First-principles data

According to r²SCAN+rVV10, the band of the rock of CH3 bonded to Si (mixed with the rock of CH3 bonded to Mo and Si; the lower in wavenumber of 2 such; one mode per cell) at the reacting site after the step SiMe3(NMe2) → SiMe3* + NMe2* on bare Mo(110) (1.1 nm² cell) (remark: such values missed their lab check in r2SCAN+rVV10; the product may have lower forms) has a harmonic wavenumber of 725 cm-1 and a harmonic wavenumber with D in place of H of 533 cm-1. At the r²SCAN+rVV10 level, the band of the symmetric Si-C stretch of CH3 bonded to Si (one mode per cell) at the reacting site before the step O-SiMe3* + ZnEt2 → O-ZnEt* + SiMe3Et (earlier: SiMe3(NMe2) binds at O-H and loses NMe2 as HNMe2) on hydroxylated α-Al<sub>2</sub>O<sub>3</sub>(0001) surface with 15.3 bridging OH groups per nm² (A<sub>cell</sub> = 1.4 nm²) (remark: such values missed their lab check in r2SCAN+rVV10) shows a harmonic wavenumber of 638 cm-1. According to r²SCAN+rVV10, the band of the Si-O stretch of OH bonded to Hf and Si (one mode per cell) at the reacting site after the step O-Hf(OMe)3* + H2O → O-Hf(OH)(OMe)2* + MeOH (earlier: Hf(OMe)4 monomer binds at O-H and loses OMe as MeOH) on α-cristobalite SiO<sub>2</sub>(101) with a single-silanol density of 4.9 nm⁻² (A<sub>cell</sub> = 1.6 nm²) (remark: such values missed their lab check in r2SCAN+rVV10; the product may have lower forms) has a harmonic wavenumber of 855 cm-1 and a harmonic wavenumber with D in place of H of 861 cm-1. At the PBEsol at r²SCAN's lattice level, the (P<sub>In</sub> + V<sub>In</sub>) complex in InP (indium phosphide) (charge -1, Cs symmetry, local vibrational mode: the highest of 10 found about its light atoms, mainly a stretch of P-P) (remark: further local modes may be missing) shows a harmonic wavenumber (64-site cell, one k-point) of 405 cm-1. At the PBEsol level, the band of the scissor of NH2 bonded to Hf (one mode per cell) at the reacting site before the step N-Hf(NH2)(NEtMe)2* + NH3 → N-Hf(NH2)2(NEtMe)* + HNEtMe (earlier: Hf(NEtMe)4 binds at N-H and loses NEtMe as HNEtMe, then NH3 replaces the grafted group's NEtMe with NH2, releasing HNEtMe) on β-phase Si<sub>3</sub>N<sub>4</sub> (0001) surface with areal densities of 6.0 NH<sub>2</sub>/nm² and 6.0 NH/nm² (A<sub>cell</sub> = 1.5 nm²) (remark: such values missed their lab check in r2SCAN+rVV10) shows a harmonic wavenumber of 1478 cm-1. At the HSE06 at r²SCAN's lattice level, Hf on Zr's site next to N on O's site in monoclinic ZrO2 (space group P21/c) (charge +4, at a 3-fold site of O, C1 symmetry, local vibrational mode: the highest of 2) (remark: its lab check passed, but had no case like this) shows a harmonic wavenumber of 1190 cm-1. At the RPBE at r²SCAN's lattice level, B on Ga's site next to a vacancy of As in zinc-blende GaAs (space group F-43m) (charge +1, Cs symmetry, local vibrational mode: the highest of 3) shows a harmonic wavenumber (64-site cell, one k-point) of 642 cm-1. At the HSE06 at r²SCAN's lattice level, the (Si<sub>C</sub> + N<sub>i</sub>) complex in 4H-silicon carbide (space group P6<sub>3</sub>mc, No. 186) (4H polytype, charge +1, C1 symmetry, local vibrational mode: the 2nd highest of 5, in a phonon gap) (remark: its lab check passed, but had no case like this) shows a harmonic wavenumber of 714 cm-1. According to r²SCAN+rVV10, the band of the C-H stretch of CH3 bonded to N (the higher in wavenumber of 2 such; 2 modes per cell) at the reacting site before the step NMe2* + H* → HNMe2 (earlier: HNMe2 dissociates at a bond to H) on Rh(111) (clean) (A<sub>cell</sub> = 1.0 nm²) (remark: such values missed their lab check in r2SCAN+rVV10) has a harmonic wavenumber (intensity-weighted mean) of 2997 cm-1, an anharmonic wavenumber (Morse estimate) of 2854 cm-1 and a harmonic wavenumber with D in place of H of 2193 cm-1. According to rev-vdW-DF2, the band of the skeletal bend at Ge bonded to three Ge and N (mixed with the motion of the slab's own bonds; skeletal bend at N bonded to two C and Ge; one mode per cell) at the reacting site after the step Hf(NMe2)4 → Hf(NMe2)3* + NMe2* on clean Ge(100)-p(2×2) with buckled dimers (A<sub>cell</sub> = 1.3 nm²) (remark: the product may have lower forms) has a harmonic wavenumber of 291 cm-1. At the r²SCAN level, the (Sb<sub>Si</sub> + O<sub>i</sub>) complex in zincblende SiGe (an ordered alloy, charge -1, Cs symmetry, local vibrational mode: the 7th highest of 8, in a phonon gap) (remark: its lab check passed, but had no case like this) shows a harmonic wavenumber of 287 cm-1 and a harmonic wavenumber (¹⁸O in place of ¹⁶O at the defect's O) of 282 cm-1. At the RPBE at r²SCAN's lattice level, the (N<sub>O</sub> + V<sub>Mg</sub>) complex in MgO (magnesium oxide) (charge +1, Cs symmetry, local vibrational mode: the only one, mainly a stretch of O-N) (remark: its lab check passed, but had no case like this) shows a harmonic wavenumber of 1094 cm-1. At the rev-vdW-DF2 level, the band of the torsion of CH3 bonded to N (one mode per cell) at the reacting site after the step Hf(NMe2)4 → Hf(NMe2)3* + NMe2* on pristine GaN(10-10) (A<sub>cell</sub> = 1.0 nm²) (remark: the product may have lower forms) shows a harmonic wavenumber of 373 cm-1. According to HSE06 at r²SCAN's lattice, the (V<sub>Al</sub> + H<sub>i</sub>) complex in rhombohedral lanthanum aluminate (space group R-3c, No. 167) (charge -2, C1 symmetry, local vibrational mode: the only one, mainly a stretch of O-H) (remark: the structure changed as it relaxed) has a harmonic wavenumber of 3550 cm-1. At the PBEsol level, the band of the skeletal bend at CH bonded to two C and Co (mixed with the antisymmetric Co-C stretch of CH bonded to two C and Co; 2 modes per cell) at the reacting site after the step CoCp(CO)2 → Co(C5H5)(CO)* + CO* on Ru(0001) (clean) (A<sub>cell</sub> = 1.0 nm²) (remark: such values missed their lab check in r2SCAN+rVV10; the product may have lower forms) shows a harmonic wavenumber (intensity-weighted mean) of 577 cm-1. According to r²SCAN+rVV10, the band of the rock of CH3 bonded to Si (the 3rd highest in wavenumber of 3 such; one mode per cell) at the reacting site after the step SiMe3(NMe2) → SiMe3* + NMe2* on clean Si(100)-p(2×2) with buckled dimers (A<sub>cell</sub> = 1.2 nm²) (remark: the product may have lower forms) has a harmonic wavenumber of 676 cm-1 and a harmonic wavenumber with D in place of H of 508 cm-1.